First-principles data

According to DFT-PBEsol, Cu substituting for Mn in tetragonal MnRh2S4 (I4_1/amd) (1 out of 4) has a net spin magnetic moment per cell of 4 Bohr magnetons and a largest atomic spin magnetic moment of 3.537 Bohr magnetons. According to DFT (r2SCAN), a neutral vacancy on the In sublattice in monoclinic ordered In0.125Ga0.375Al0.5As (Pm) (64-atom supercell, referenced to the pure elements) (remark: doubtful) has an E_form of 3.49 eV. According to AM05, orthorhombic Al2MnWO8(100) (Cmmm) (film thickness 9.3 Å) has a magnetic moment per atom of 0.25 μ_B/atom. At the AM05 level, monoclinic Zr4Ta2Si5 (C2/m) (remark: doubtful: it includes the strain energy of another functional's geometry) shows a formation energy from the elements of -0.43 eV atom⁻¹.